- monoclinic HfO2 in P21/c, Na on the Hf site, net spin 0 μB at charge -1 and 1 μB at charge -2: HSE06 (remark: one charge is never the lowest (negative U); such values missed their lab check) ΔE_rel at q = -2, initial geometry q = -1 4.54 eV